DFT results

PdIBr (P2₁/c) by r2SCAN+rVV10 => magnetic moment 0.00 μB per atom
Ra₂BaUO₆ (radium barium uranium oxide) (Fm-3m) by r2SCAN => magnetic moment 0.00 μB per atom
Ca₅ZnPb₃ intermetallic (P6₃/mcm) by r2SCAN => magnetic moment 0.00 μB per atom
CaCuSF (P4/nmm) by HSE06 => magnetic moment 0.00 μB per atom
LiMgFeF₆ (lithium magnesium iron fluoride) (Cmmm) by r2SCAN+U => magnetic moment 0.00 μB per atom
Ca₂AuBi intermetallic (P2₁/m) by r2SCAN+rVV10 => magnetic moment 0.00 μB per atom
MgThN₂ (magnesium thorium nitride) (P3m1) by HSE06+D3 => magnetic moment 0.00 μB per atom
fcc calcium by r2SCAN => magnetic moment 0.00 μB per atom
double perovskite WCrCa₂O₆ by r2SCAN+U+rVV10 => magnetic moment 0.00 μB per atom
TiTaMoO6 (P-31m) by r2SCAN+U => magnetic moment 0.33 μB per atom
MgSn₂O₅ (magnesium tin oxide) (Cm) by r2SCAN+rVV10 => magnetic moment 0.00 μB per atom
SnNbS₃ (tin niobium sulfide) (P2₁/c) by r2SCAN => magnetic moment 0.00 μB per atom
Fe₆Na₅Ge₂As₄ (Cmm2) by r2SCAN => magnetic moment 0.00 μB per atom
AgRuO₃ (silver ruthenium oxide) (R-3) by vdW-DF-cx => magnetic moment 0.00 μB per atom
Ag3PSe4 (Pmn21) by r2SCAN+rVV10 => magnetic moment 0.00 μB per atom
Ag₄Sn₃Se₅ (silver tin selenide) (R-3m) by PBE => magnetic moment 0.00 μB per atom
Na2Li3AuSb2 (P63/mmc) by r2SCAN => magnetic moment 0.00 μB per atom
HfTa₂VO₆ (hafnium tantalum vanadium oxide) (P-1) by PBE => magnetic moment 0.00 μB per atom
Cs₂AuSn intermetallic (P-42m) by r2SCAN => magnetic moment 0.00 μB per atom
NiTi₂Te₄ (nickel titanium telluride) (C2/m) by PBE => magnetic moment 0.00 μB per atom
Cr₄Ge₃F₂₄ (R-3) by r2SCAN+U+rVV10 => magnetic moment 0.19 μB per atom
PI₄Cl₃ (P2₁/m) by r2SCAN+D4 => magnetic moment 0.00 μB per atom
HfPt (Pmma) by PBE => magnetic moment 0.00 μB per atom
cotunnite-type CaCl2 (Pnma) by vdW-DF-cx => magnetic moment 0.00 μB per atom